DFT results

LaIrRhAs2 (space group P4/nmm), (100) surface, 8.6 Å film by r²SCAN → WF 3.99 eV
ordered Zr0.8Ti0.2Zn (space group P4/mmm), (1 1 0) surface plane, film 4.6 angstroms in thickness by LDA → WF 4.29 eV
BaLaAu4, (11-20) film, about 7 Å thick (on the ordered crystal's own axes), with Cu for the outermost Au by PBEsol → WF 3.17 eV
MgPd5Zn2 (space group I4/mmm), (100) surface, 6.1 Å film by BEEF-vdW → WF 4.81 eV
PtNiZn3 (space group C2/c), (010) surface, 13.6 Å film by LDA → WF 3.63 eV
Ta3Zn2N (space group P4132), (0 0 1) surface plane, film 3.5 angstroms in thickness by r²SCAN (remark: doubtful: the k-mesh, or the interpolation on it, may be too coarse) → WF 3.99 eV
MgRhSb (space group F-43m), (1 1 0) surface plane, film 10.9 angstroms in thickness by r2SCAN+SOC → WF 4.21 eV
Ba2Cu4Zn5 (space group C2/m), (1 0 0) surface plane, film 15.3 angstroms in thickness by r2SCAN+SOC → WF 2.42 eV
Fe2Pd3Ni, (100) surface slab, film thickness ca. 12 Å, Miller indices {112} referred to the underlying tetragonal lattice by PBEsol → WF 4.41 eV
tungsten difluoride dioxide, atomically thin sheet by optPBE-vdW (remark: doubtful) → WF 9.30 eV
Be2Hf (space group P6/mmm), (11-20) surface plane, film 3.8 angstroms in thickness by SCAN+rVV10 → WF 4.32 eV
La3ZnAl3Si2 (space group P-62m), (10-10) surface plane, film 6.2 angstroms in thickness by r2SCAN+SOC → WF 2.46 eV
Ir2Rh7 (space group P-31m), (11-20) surface, 4.6 Å film by LDA → WF 5.18 eV
Fe3Ga2 (space group R-3m), (11-20) surface plane, film 4.0 angstroms in thickness by vdW-DF-cx → WF 4.41 eV
Ca3Pt2In3 (space group P-62m), (10-10) surface, 12.7 Å film by r2SCAN+SOC → WF 3.00 eV
TaWMo, (100) surface slab, ca. 13 Å thick by HSE06 → WF 4.20 eV
HfZrCN (space group I-4m2), (1 0 0) surface plane, film 6.9 angstroms in thickness by HSE06 → WF 2.75 eV
Zr2CrZn (space group P4/mmm), (1 1 0) surface plane, film 11.5 angstroms in thickness by LDA → WF 4.39 eV
LaRhPdSbAs, (100) film, about 9 Å thick (on the ordered crystal's own axes), with Ir for the outermost Rh by HSE03 → WF 4.20 eV
Au6Ag2Zn3 (space group C2/m), (001) surface, 10.3 Å film by HSE03 → WF 4.53 eV
ScRhPtSn (space group I-4m2), (1 0 0) surface plane, film 6.3 angstroms in thickness by HSE06 → WF 3.95 eV
BaAgCuSb2 (space group P4/nmm), (1 0 0) surface plane, film 7.1 angstroms in thickness by r2SCAN+D3(BJ) → WF 3.97 eV
AgCu3, (110) surface slab, ~8 Å thick ({100} of the parent cubic lattice), outermost Ag replaced by Rh by HSE06 → WF 4.52 eV
NaMoF6 (space group Fm-3m), (0 0 1) surface plane, film 12.6 angstroms in thickness by PBEsol → WF 5.40 eV
Fe2Co3, (0001) surface slab, thickness ≈ 8 Å, indexed as {111} in the underlying cubic cell by optB88-vdW → WF 4.04 eV
Sc2Rh3Ga (space group P-3m1), (10-10) surface plane, film 11.4 angstroms in thickness by r²SCAN → WF 3.80 eV
La2Cr2CSi2 (space group I4/mmm), (1 0 0) surface plane, film 7.9 angstroms in thickness by PBEsol → WF 3.00 eV
MoCo8 (space group I4/mmm), (1 0 1) surface plane, film 12.7 angstroms in thickness by r²SCAN (remark: doubtful) → WF 4.54 eV
MgLa3Al2 (space group P-3m1), (11-20) surface plane, film 8.0 angstroms in thickness by PBEsol → WF 3.31 eV
NbRu4CuAl4 (space group Amm2), (0 1 0) surface plane, film 8.4 angstroms in thickness by BEEF-vdW → WF 4.93 eV
Sc6Ge2PTe3 (space group C2/m), (0 1 0) surface plane, film 5.9 angstroms in thickness by r2SCAN+D3(BJ)-ATM+SOC → WF 4.01 eV
niobium dioxide (space group P-1), (1 0 0) surface plane, film 8.3 angstroms in thickness by r²SCAN → WF 4.06 eV